According to DFT (r2SCAN), C<sub>4</sub>LaN<sub>8</sub>RbSi (space group I-4) has a vibrational free energy F<sub>vib</sub> at T = 50 K of 108 meV per atom, a vibrational free energy F<sub>vib</sub> at T = 100 K of 105 meV per atom, a vibrational free energy F<sub>vib</sub> at T = 200 K of 93 meV per atom, a vibrational free energy F<sub>vib</sub> at T = 298 K of 73 meV per atom, a vibrational free energy F<sub>vib</sub> at T = 600 K of -16 meV per atom and a vibrational free energy F<sub>vib</sub> at T = 1000 K of -183 meV per atom.

At the r²SCAN+rVV10 level, Ge2TeSe (space group Pmc21) (at 300 K) shows a median group speed of heat-carrying modes in the direction of best heat conduction of 1.5 km s⁻¹ and a median lifetime of phonons carrying heat along the best-conducting direction of 3.6 ps.

At the hybrid DFT (HSE06) level, O<sub>8</sub>Ta<sub>2</sub>Zn<sub>3</sub> (space group C2/c) shows an ε<sub>∞</sub> of 3.87, a n of 1.97, a birefringence magnitude of 0.066, a reflectance R (hν < E<sub>g</sub>) of 0.106 and an optical polarizability of 18.6 Å³ per formula unit.

At the DFT (r2SCAN) level, BiLaO<sub>3</sub> (space group Pnma) shows a maximum phonon frequency of 607 cm⁻¹, a highest zone-center longitudinal optical phonon frequency of 607 cm⁻¹, a mean phonon frequency of 241 cm⁻¹, a Debye temperature from the first moment of the phonon density of states of 463 K, a largest phonon band gap of 0 cm⁻¹ and a zero-point energy of 44.9 meV per atom.

At the r²SCAN and r²SCAN+rVV10 level, Ca<sub>2</sub>Ga<sub>2</sub>S<sub>3</sub>Se<sub>2</sub> (space group P-3m1) shows an ω<sub>LO</sub>,max of 467 cm⁻¹.

At the DFT (r2SCAN) level, CsCl-type ScZn shows a Sc RMS displacement per axis at 298 K of 0.090 Å and a Zn RMS displacement per axis at 298 K of 0.107 Å.

At the DFT (r2SCAN) level, ScZr3Sn2C2 (space group P3m1) shows an energy below which phonons contribute half of the electrical resistivity at 77 K of 12 meV.

According to r²SCAN+rVV10, UIBr3 (space group C2/m) has a formation enthalpy of -1.47 eV atom⁻¹. Experiment gives UIBr3 (phase not stated) a formation enthalpy of -177.1 kcal/mol (298 K).

At the DFT (r2SCAN) level, NiPd<sub>3</sub>Si<sub>4</sub> (space group P2<sub>1</sub>/m) shows a slope of ω(P) for the highest-energy phonon of 3.7 cm-1/GPa, a mode Grüneisen parameter γ(ω<sub>max</sub>) of 1.49, a γ<sub>min</sub> for phonon modes with ω ≥ 50 cm-1 of 1.3 and a B<sub>0</sub> of 166 GPa.

At the DFT (r2SCAN) level, CFLaN<sub>2</sub> (space group P2<sub>1</sub>/m) (calculated at 300 K) shows a frequency at 50% cumulative lattice thermal conductivity for 100 nm grains of 68 cm⁻¹ and a frequency at 90% cumulative lattice thermal conductivity for 100 nm grains of 232 cm⁻¹.

According to hybrid DFT (HSE06), n-type carriers in double perovskite Ba<sub>2</sub>HoNbO<sub>6</sub> has a peak relaxation-time-normalized power factor at 300 K of 37 ×10¹⁰ W/(m K² s), a peak relaxation-time-normalized power factor at 600 K of 75 ×10¹⁰ W/(m K² s) and a peak relaxation-time-normalized power factor at 900 K of 110 ×10¹⁰ W/(m K² s).

At the r²SCAN+rVV10 level, ordered Ga<sub>0.5</sub>Al<sub>0.5</sub>Sb<sub>0.5</sub>As<sub>0.5</sub> (space group R3m) shows a vibrational free energy F<sub>vib</sub> at T = 50 K of 35 meV per atom, a vibrational free energy F<sub>vib</sub> at T = 100 K of 30 meV per atom, a vibrational free energy F<sub>vib</sub> at T = 200 K of 11 meV per atom, a vibrational free energy F<sub>vib</sub> at T = 298 K of -19 meV per atom, a vibrational free energy F<sub>vib</sub> at T = 600 K of -151 meV per atom and a vibrational free energy F<sub>vib</sub> at T = 1000 K of -386 meV per atom.

According to r²SCAN+rVV10, Ga<sub>2</sub>Se<sub>2</sub>SrTe<sub>2</sub> (space group Cccm) (calculated at 300 K) has a median mean free path of heat carriers of 19 nm, a median group speed of heat-conducting phonon modes of 1.7 km s⁻¹ and a κ-weighted median phonon relaxation time of 11 ps.

At the DFT (r2SCAN) level, La2YAgS5 (space group Cmc21) shows a r.m.s. amplitude of vibration of yttrium parallel to the a axis at 298 K of 0.090 Å, a square root of the b-axis mean-square displacement of Y at 298 K of 0.086 Å, a square root of the c-axis mean-square displacement (MSD) of Y at 298 K of 0.085 Å, a r.m.s. amplitude of vibration of sulfur parallel to the a axis at 298 K of 0.109 Å, a square root of the b-axis mean-square displacement of S at 298 K of 0.090 Å and a square root of the c-axis mean-square displacement (MSD) of S at 298 K of 0.097 Å.

According to r²SCAN+rVV10 and r²SCAN, ordered AlSb<sub>0.5</sub>P<sub>0.5</sub> (space group P-4m2) has a Raman shift Δν̃ of the most intense peak of 375 cm⁻¹, a percent area of the most intense Raman band of 74, a scattering efficiency of the strongest Raman line of 2300 ×10⁻⁹ per cm per sr, a total Raman scattering efficiency of 3100 ×10⁻⁹ per cm per sr and a mean ε<sub>∞</sub> of 8.91.

At the DFT (r2SCAN) level, Bi<sub>2</sub>MoO<sub>6</sub> (space group Pca2<sub>1</sub>) (remark: signs depend on the cell's orientation) shows a SHG coefficient d<sub>33</sub> of -7.51 pm/V, a SHG coefficient d<sub>32</sub> of -5.64 pm/V and a SHG coefficient d<sub>31</sub> of -5.47 pm/V.

According to DFT (r2SCAN), HNaO<sub>4</sub>Se (space group P2<sub>1</sub>/c) has a low-frequency dielectric constant of 4.8.

According to DFT (r2SCAN), Pr3Sb5O12 (space group I-43m) has a mass-specific isochoric heat capacity at 298 K of 0.333 J g⁻¹ K⁻¹.

At the HSE06 + SOC level, n-type carriers in In<sub>2</sub>O<sub>6</sub>Te (space group P321) shows a thermoelectric power (TEP) at 300 K with doping of 1e+18 per cubic centimetre of -317 μV/K, a thermoelectric power (TEP) at 300 K with doping of 1e+19 per cubic centimetre of -138 μV/K and a thermoelectric power (TEP) at 300 K with doping of 1e+20 per cubic centimetre of -36 μV/K.

At the r²SCAN and r²SCAN+rVV10 level, Ba2MgSb2 (space group Ibam) shows a low-frequency dielectric constant of 17.6.

According to DFT (r2SCAN), AlC<sub>4</sub>Ti<sub>3</sub> (space group Pm-3m) has a shortest Al–C bond length of 2.16 Å and a shortest Ti–C bond length of 2.16 Å.

According to DFT (r2SCAN), CaMg(PO4)F (space group C2/c) has an average Ca vibrational frequency ω<sub>av</sub> of 197 cm⁻¹, an average Mg vibrational frequency ω<sub>av</sub> of 347 cm⁻¹, an average P vibrational frequency ω<sub>av</sub> of 643 cm⁻¹, an average O vibrational frequency ω<sub>av</sub> of 505 cm⁻¹ and an average F vibrational frequency ω<sub>av</sub> of 350 cm⁻¹.

At the HSE06 + SOC level, n-type carriers in AgF<sub>10</sub>PXe<sub>2</sub> (space group I4/mcm) shows a thermoelectric power (TEP) at 900 K with doping of 1e+18 per cubic centimetre of -737 μV/K, a thermoelectric power (TEP) at 900 K with doping of 1e+19 per cubic centimetre of -539 μV/K, a thermoelectric power (TEP) at 900 K with doping of 1e+20 per cubic centimetre of -342 μV/K and a thermoelectric power (TEP) at 900 K with doping of 1e+21 per cubic centimetre of -156 μV/K.

According to HSE06 + SOC, AgP<sub>2</sub> (space group P2<sub>1</sub>/c) has an intrinsic Seebeck coefficient at 600 K with DOS scattering of 321 μV/K and an intrinsic Seebeck coefficient at 900 K with DOS scattering of 274 μV/K.

At the DFT (r2SCAN) level, gamma-P3N5 (space group Imm2) (at 600 K) shows a phononic part of the thermal conductivity for heat flow along the crystallographic a axis of 71 W m-1 K-1, a κ<sub>lat</sub> (b axis) of 17 W m-1 K-1 and a lattice thermal conductivity along the c axis of 13 W m-1 K-1.

According to DFT (r2SCAN), O<sub>3</sub>RuSr (space group C2/m) (calculated at 600 K) has a phonon thermal conductivity of 5.2 W m-1 K-1, a lattice thermal conductivity κ<sub>l</sub> in the absence of isotopic disorder of 5.2 W m-1 K-1, a lattice thermal conductivity at a grain size of 100 nm of 4.0 W m-1 K-1, a thermal diffusivity α (lattice only) of 1.7 mm²/s, a C<sub>V</sub> of 3.01 MJ/(m³ K) and a heat-capacity-weighted anharmonic linewidth-to-frequency ratio in percent of 2.7.

According to DFT (r2SCAN), NH4CsF2 (space group Pnma) has an electron Fröhlich parameter α<sub>e</sub> of 4.78, an E<sub>b</sub> (electron polaron) of 213 meV, an electron-polaron mass m<sub>pol</sub> of 1.8 m_e and an effective LO phonon energy ħω_LO of 42 meV.

At the DFT (r2SCAN) level, Ba<sub>3</sub>CaIr<sub>2</sub>O<sub>9</sub> (space group P-3m1) shows a slope of ω(P) for the highest-energy phonon of 6.4 cm-1/GPa, a mode Grüneisen parameter γ(ω<sub>max</sub>) of 1.17, a γ<sub>min</sub> for phonon modes with ω ≥ 50 cm-1 of 0.6 and a B<sub>0</sub> of 141 GPa.

According to r²SCAN and r²SCAN+rVV10, Nd<sub>2</sub>(C<sub>3</sub>H<sub>2</sub>O<sub>6</sub>)<sub>3</sub>·6H<sub>2</sub>O (space group R32) has an ω<sub>LO</sub>,max of 3609 cm⁻¹.

According to r²SCAN+rVV10, β-I<sub>3</sub>InO<sub>9</sub> has an averaged In self-IFC of 253 N/m, an averaged I self-IFC of 594 N/m and an averaged O self-IFC of 224 N/m.

According to DFT (r2SCAN), Cu<sub>4</sub>P<sub>8</sub>Si (space group I4<sub>1</sub>/a) (calculated at 300 K) has a phonon thermal conductivity in the a direction inside one 100 nm grain of 0.75 W m-1 K-1, a grain-interior phonon thermal conductivity parallel to b at 100 nm grain size of 0.75 W m-1 K-1 and an intragranular κ<sub>lat</sub> along the c axis (grain size 100 nm) of 0.98 W m-1 K-1.

At the r²SCAN + SOC level, alpha-NaFeO2-type HfN<sub>2</sub>Sr (remark: The undoped crystal's own electrons and holes change the coefficient by 10 μV/K or more up to 10¹⁸ per cm³ at 600 K and up to 10¹⁹ at 900 K, and the second set's often at heavier doping and lower temperature too. Those values, of which some even have their sign reversed, hang on the gap, and on giving electrons and holes the same relaxation time. r2SCAN usually makes a gap too narrow. HSE06 gives these bands a gap of 1.13 eV) shows an equilibrium electron-hole pair density of the undoped crystal at 300 K of 1.4e+14 per cm³, an equilibrium electron-hole pair density of the undoped crystal at 600 K of 1.4e+17 per cm³ and an equilibrium electron-hole pair density of the undoped crystal at 900 K of 2.1e+18 per cm³.